tetragonal PbPd$_{2}$Lu$_{2}$ (P4/mbm) was studied in r²SCAN, where its intraband plasma frequency equals 4.65 eV, its √⟨v_F²⟩ equals 5.99 ×10⁵ m/s, its ρλ equals 14.9 ×10⁻¹⁶ Ω m², its lowest Drude plasma frequency equals 3.90 eV, its maximum plasma frequency equals 5.87 eV and its ρλ along the most favorable axis equals 10.9 ×10⁻¹⁶ Ω m². hexagonal Ti (P6$_{3}$/mmc) was studied in r²SCAN, where its intraband plasma frequency equals 3.86 eV, its √⟨v_F²⟩ equals 2.88 ×10⁵ m/s, its ρλ equals 9.98 ×10⁻¹⁶ Ω m², its lowest Drude plasma frequency equals 3.75 eV, its maximum plasma frequency equals 3.91 eV and its ρλ along the most favorable axis equals 9.90 ×10⁻¹⁶ Ω m². Within r²SCAN, orthorhombic Al$_{4}$Pd$_{2}$Y$_{5}$ (Pbam) is found to have an intraband plasma frequency of 2.65 eV, a √⟨v_F²⟩ of 3.21 ×10⁵ m/s, a ρλ of 25.6 ×10⁻¹⁶ Ω m², a lowest Drude plasma frequency of 1.48 eV, a maximum plasma frequency of 3.80 eV and a ρλ along the most favorable axis of 13.9 ×10⁻¹⁶ Ω m². Within r²SCAN, tetragonal Zn$_{2}$Au (I4/mmm) is found to have an intraband plasma frequency of 8.69 eV, a √⟨v_F²⟩ of 13.6 ×10⁵ m/s, a ρλ of 9.14 ×10⁻¹⁶ Ω m², a lowest Drude plasma frequency of 8.54 eV, a maximum plasma frequency of 8.76 eV and a ρλ along the most favorable axis of 9.03 ×10⁻¹⁶ Ω m². orthorhombic MoTaHf (Imma) was studied in r²SCAN, where its intraband plasma frequency equals 4.40 eV, its √⟨v_F²⟩ equals 3.76 ×10⁵ m/s, its ρλ equals 10.6 ×10⁻¹⁶ Ω m², its lowest Drude plasma frequency equals 4.00 eV, its maximum plasma frequency equals 5.08 eV and its ρλ along the most favorable axis equals 8.64 ×10⁻¹⁶ Ω m². Ti4CBi2 (I4/mmm) was studied in r²SCAN, where its intraband plasma frequency equals 1.32 eV, its √⟨v_F²⟩ equals 1.87 ×10⁵ m/s, its ρλ equals 59.6 ×10⁻¹⁶ Ω m², its lowest Drude plasma frequency equals 1.21 eV, its maximum plasma frequency equals 1.51 eV and its ρλ along the most favorable axis equals 49.4 ×10⁻¹⁶ Ω m². Within r²SCAN, Au2ZrSn (P4/mmm) is found to have an intraband plasma frequency of 5.12 eV, a √⟨v_F²⟩ of 6.03 ×10⁵ m/s, a ρλ of 12.1 ×10⁻¹⁶ Ω m², a lowest Drude plasma frequency of 4.66 eV, a maximum plasma frequency of 5.95 eV and a ρλ along the most favorable axis of 8.90 ×10⁻¹⁶ Ω m². cubic Zn$_{2}$RhMn (Fm$\bar{3}$m) was studied in r²SCAN, where its intraband plasma frequency equals 4.48 eV, its √⟨v_F²⟩ equals 6.03 ×10⁵ m/s and its ρλ equals 15.5 ×10⁻¹⁶ Ω m². Within r²SCAN, Y2Pt4Ga3Al (P-4m2) is found to have an intraband plasma frequency of 4.19 eV, a √⟨v_F²⟩ of 4.51 ×10⁵ m/s, a ρλ of 14.6 ×10⁻¹⁶ Ω m², a lowest Drude plasma frequency of 2.59 eV, a maximum plasma frequency of 4.80 eV and a ρλ along the most favorable axis of 11.3 ×10⁻¹⁶ Ω m². trigonal Sn$_{4}$AsTe$_{7}$ (P$\bar{3}$m1) was studied in r²SCAN+rVV10, where its intraband plasma frequency equals 2.65 eV, its √⟨v_F²⟩ equals 4.74 ×10⁵ m/s, its ρλ equals 35.8 ×10⁻¹⁶ Ω m², its lowest Drude plasma frequency equals 2.00 eV, its maximum plasma frequency equals 2.92 eV and its ρλ along the most favorable axis equals 30.9 ×10⁻¹⁶ Ω m². Within r²SCAN+U, trigonal InNiCuF$_{6}$ (P$\bar{3}$1c) is found to have an intraband plasma frequency of 0.75 eV, a √⟨v_F²⟩ of 1.50 ×10⁵ m/s, a ρλ of 258 ×10⁻¹⁶ Ω m², a lowest Drude plasma frequency of 0.73 eV, a maximum plasma frequency of 0.76 eV and a ρλ along the most favorable axis of 244 ×10⁻¹⁶ Ω m². Within r²SCAN, Ba2PdPt4In3 (P-4m2) is found to have an intraband plasma frequency of 3.51 eV, a √⟨v_F²⟩ of 4.95 ×10⁵ m/s, a ρλ of 21.1 ×10⁻¹⁶ Ω m², a lowest Drude plasma frequency of 2.18 eV, a maximum plasma frequency of 4.01 eV and a ρλ along the most favorable axis of 16.7 ×10⁻¹⁶ Ω m². Within r²SCAN, monoclinic SnNi$_{3}$Se$_{2}$S$_{2}$ (C2) is found to have an intraband plasma frequency of 0.98 eV, a √⟨v_F²⟩ of 1.46 ×10⁵ m/s, a ρλ of 82.6 ×10⁻¹⁶ Ω m², a lowest Drude plasma frequency of 0.77 eV, a maximum plasma frequency of 1.26 eV and a ρλ along the most favorable axis of 57.9 ×10⁻¹⁶ Ω m². Within r²SCAN, hexagonal In$_{3}$Cu$_{2}$PdSc$_{3}$ (P$\bar{6}$2m) is found to have an intraband plasma frequency of 3.16 eV, a √⟨v_F²⟩ of 3.77 ×10⁵ m/s, a ρλ of 20.0 ×10⁻¹⁶ Ω m², a lowest Drude plasma frequency of 1.95 eV, a maximum plasma frequency of 4.72 eV and a ρλ along the most favorable axis of 9.38 ×10⁻¹⁶ Ω m². Within r²SCAN, rhombohedral InPd$_{2}$Sr (R$\bar{3}$m) is found to have an intraband plasma frequency of 6.10 eV, a √⟨v_F²⟩ of 8.74 ×10⁵ m/s, a ρλ of 11.9 ×10⁻¹⁶ Ω m², a lowest Drude plasma frequency of 4.01 eV, a maximum plasma frequency of 6.91 eV and a ρλ along the most favorable axis of 9.51 ×10⁻¹⁶ Ω m². Within r²SCAN+rVV10, Ag2CuGeTe4 (I-4) is found to have an intraband plasma frequency of 2.75 eV, a √⟨v_F²⟩ of 3.75 ×10⁵ m/s, a ρλ of 27.0 ×10⁻¹⁶ Ω m², a lowest Drude plasma frequency of 2.75 eV, a maximum plasma frequency of 2.76 eV and a ρλ along the most favorable axis of 26.7 ×10⁻¹⁶ Ω m². Within r²SCAN, monoclinic Bi$_{2}$RbF$_{8}$ (C2/m) is found to have an intraband plasma frequency of 1.70 eV, a √⟨v_F²⟩ of 2.68 ×10⁵ m/s, a ρλ of 47.7 ×10⁻¹⁶ Ω m², a lowest Drude plasma frequency of 1.00 eV, a maximum plasma frequency of 2.46 eV and a ρλ along the most favorable axis of 23.2 ×10⁻¹⁶ Ω m². YPd2In7 (I4/mmm) was studied in r²SCAN, where its intraband plasma frequency equals 5.25 eV, its √⟨v_F²⟩ equals 8.89 ×10⁵ m/s, its ρλ equals 17.1 ×10⁻¹⁶ Ω m², its lowest Drude plasma frequency equals 4.18 eV, its maximum plasma frequency equals 5.71 eV and its ρλ along the most favorable axis equals 14.8 ×10⁻¹⁶ Ω m². Within r²SCAN, tetragonal IrMo$_{4}$Nb$_{5}$ (P4/mmm) is found to have an intraband plasma frequency of 4.85 eV, a √⟨v_F²⟩ of 5.33 ×10⁵ m/s, a ρλ of 12.2 ×10⁻¹⁶ Ω m², a lowest Drude plasma frequency of 4.03 eV, a maximum plasma frequency of 5.21 eV and a ρλ along the most favorable axis of 10.5 ×10⁻¹⁶ Ω m². Ta2Rh9Zn (P4/mmm) was studied in r²SCAN, where its intraband plasma frequency equals 4.91 eV, its √⟨v_F²⟩ equals 4.57 ×10⁵ m/s, its ρλ equals 9.95 ×10⁻¹⁶ Ω m², its lowest Drude plasma frequency equals 3.93 eV, its maximum plasma frequency equals 5.33 eV and its ρλ along the most favorable axis equals 8.42 ×10⁻¹⁶ Ω m². tetragonal In$_{12}$ScLa$_{3}$ (P4/mmm) was studied in r²SCAN, where its intraband plasma frequency equals 5.03 eV, its √⟨v_F²⟩ equals 6.82 ×10⁵ m/s, its ρλ equals 14.6 ×10⁻¹⁶ Ω m², its lowest Drude plasma frequency equals 4.93 eV, its maximum plasma frequency equals 5.08 eV and its ρλ along the most favorable axis equals 14.3 ×10⁻¹⁶ Ω m². Within r²SCAN, tetragonal HgAgTlF$_{6}$ (P4$_{2}$nm) is found to have an intraband plasma frequency of 0.53 eV, a √⟨v_F²⟩ of 1.65 ×10⁵ m/s and a ρλ of 444 ×10⁻¹⁶ Ω m². Within r²SCAN, MgIrZn (Imma) is found to have an intraband plasma frequency of 4.59 eV, a √⟨v_F²⟩ of 5.48 ×10⁵ m/s, a ρλ of 14.9 ×10⁻¹⁶ Ω m², a lowest Drude plasma frequency of 2.90 eV, a maximum plasma frequency of 5.67 eV and a ρλ along the most favorable axis of 10.2 ×10⁻¹⁶ Ω m². Ni3S (C2) was studied in r²SCAN, where its intraband plasma frequency equals 2.46 eV, its √⟨v_F²⟩ equals 1.89 ×10⁵ m/s, its ρλ equals 17.6 ×10⁻¹⁶ Ω m², its lowest Drude plasma frequency equals 2.22 eV, its maximum plasma frequency equals 2.68 eV and its ρλ along the most favorable axis equals 15.9 ×10⁻¹⁶ Ω m².